Calculations on a Ga atom (bonded to 4 O at 1.84 to 1.88 Å) in amorphous In-Ga mixed oxide with a molar In-to-Ga ratio of 3:1 (pristine, quenched model 4) with LAK on r2SCAN geometries (remark: such values missed their lab check; a learned potential made the glass) yield a quadrupole coupling C_Q of ⁷¹Ga of 17.4 MHz.
Calculations on aqueous [Si(C2HO4)(OH)3(H2O)] (trigonal bipyramidal, singlet, ligand bound by 1 carboxyl O, protonated at carboxyl O; ligand, in any protonation state: oxalate) with ωB97M-V/SMD//B3LYP-D4 with no outer waters yield a HOMO energy of -10.664 eV, a LUMO energy (may be a diffuse state) of 0.392 eV, a continuum solvation energy of -103.3 kJ/mol and a dipole moment of 9.14 D.
Calculations on a Si dangling bond (backed by three N) with As in place of the Si near the interface of SiO2 on Si3N4 (2.0 Å into the amorphous Si3N4 from interface 1) with HSE06 (remark: one site in one model; shallow levels aren't counted; the defect moves or rebonds away from this site) yield a stable charge with the Fermi level at the VBM of amorphous Si3N4 of 0.00 e and a stable charge with the Fermi level at the CBM of amorphous Si3N4 of -2 e.
Calculations on an isolated neutral Ti–Ti atom pair (lowest-lying state found, central collision (b = 0), energy in the centre-of-mass frame) with scalar-relativistic r2SCAN (remark: not checked against measurements; r2SCAN's free Ti atom has a configuration that isn't the lowest in CCSD(T)) yield a distance of closest approach (at 1 eV) of 1.546 Å, a distance of closest approach (at 3 eV) of 1.470 Å, a distance of closest approach (at 10 eV) of 1.329 Å, a distance of closest approach (at 30 eV) of 1.147 Å and a distance of closest approach (at 100 eV) of 0.909 Å.
With DD-RSH-CAM, we obtain for the Ce<sub>Si</sub> defect in low quartz (silica) (remark: not checked against measurements) a zero phonon line (hole capture at charge -1) of 6.87 eV, a relaxation energy (hole capture at charge -1) of 1.51 eV, a mean phonon energy (hole capture at charge -1) of 94 meV, a lower bound on the Huang Rhys factor (hole capture at charge -1) of 16.0, a classical barrier to nonradiative capture (hole capture at charge -1) of 4.78 eV and an emission peak if radiative (hole capture at charge -1) of 5.37 eV.
With ωB97M-V//PBE0-D3(BJ), we obtain for gaseous Ru(CO)4 a ground-state spin multiplicity of 1.
With ωB97M-V//ωB97X-D3(BJ), we obtain for the gas-phase dissociation GeH2Ph⁺ → GeH2 + Ph⁺ (remark: not checked against measurements) a dissociation energy at 0 K of 3.89 eV.
Calculations on gaseous HiPr-amd (name: N,N'-diisopropylacetamidine) with ωB97M-V//ωB97X-D3(BJ) yield a N 2p share of the orbital emptied by vertical ionization of 80 %, a C 2p share of the orbital emptied by vertical ionization of 14 % and a root-mean-square radius of the orbital emptied by vertical ionization of 1.9 Å.